Computed values

Crystal	Space group	System	Method	Remark	CBM effective mass [mₑ]
Ba3HfSn2O9	P4/mmm	-	mBJ	-	0.33
BaMgSTe	R3m	-	optB86b-vdW	doubtful	0.45
TiSiC2	R3m	+1.6% uniaxial strain along [0001], other dimensions held	DFT-PBE	-	0.83
LuNbP2I2	Pm	under biaxial strain of +4.5% in the (100) plane, other dimensions fixed	PBE+D3(BJ)	doubtful	1.08
MgZn3S3Se	R3m	+1.5% uniaxial strain along [1-100]	PBE+D3(BJ)	-	0.17
SnGe7Si4	Cm	-	DFT-r2SCAN	doubtful: the gap is so narrow that the bands may be inverted	0.19
zinc-blende SiGe	F-43m	+0.75% biaxial strain in the (001) plane	DFT-PBEsol	doubtful: the result may have an error that comes from the set-up or the analysis	0.28
strontium zirconium tin oxide (Sr2ZrSnO6)	I4/m	under biaxial strain of +1.5% in the (100) plane, other dimensions fixed	DFT-PBEsol	doubtful	0.49
lead cadmium tin sulfide (PbCdSn2S4)	C2/m	(100)-plane biaxial strain: -0.75%	DFT (LDA)	doubtful: the gap is so narrow that the bands may be inverted	0.23
rock-salt SrSe	-	-2.4% strain applied along the [001] axis	DFT-PBEsol	doubtful	0.37
strontium indium tantalum nitride (Sr2InTaN4)	C2/m	-	DFT-PBE	-	0.32
Sn2Ge2SSe3	Pm	-	PW91	-	0.23
ordered Sc0.6Al0.4N	C2/m	(100)-plane biaxial strain: -1.5%	DFT-r2SCAN	-	0.34
ordered Ba0.5Sr0.5TiO3	Pm	under biaxial strain of +2.4% in the (100) plane, other dimensions fixed	DFT-PBEsol	-	0.69
lithium manganese tin sulfide (Li2MnSnS4)	I-42m	-	DFT-PBE	doubtful	0.80
PbZrO2Se	P4/mmm	external pressure of 10 GPa	DFT-r2SCAN	doubtful: the cell may not be fully relaxed	0.14